DFT results

BaTeSe₂ in C2/c was studied in DFT-r2SCAN, where its formation energy from the elements equals -1.2 eV atom⁻¹. Cs₄HBr₃ in Cmmm was studied in DFT (LDA), where its formation energy from the elements equals -1.6 eV atom⁻¹. Rh2Zn4GeSi in P-6m2 was studied in r²SCAN+SOC (remark: doubtful: it includes the strain energy of another functional's geometry), where its formation energy from the elements equals -0.4 eV atom⁻¹. Within DFT-HSE06, Ti₄C₃Ge MAX phase is found to have a formation energy from the elements of -1.0 eV atom⁻¹. Within DFT (LDA), Sc₂Pd₂Pb in P4/mbm (remark: doubtful: it includes the strain energy of another functional's geometry) is found to have a formation energy from the elements of -0.8 eV atom⁻¹. Within DFT-PBEsol, Ga6AsP5 in R3 is found to have a formation energy from the elements of -0.4 eV atom⁻¹. Within DFT (LDA), SrPtZn in P-62m (remark: doubtful: it includes the strain energy of another functional's geometry) is found to have a formation energy from the elements of -0.6 eV atom⁻¹. Within DFT-PBEsol, FrLi₂AgS₂ in C2/m is found to have a formation energy from the elements of -0.8 eV atom⁻¹.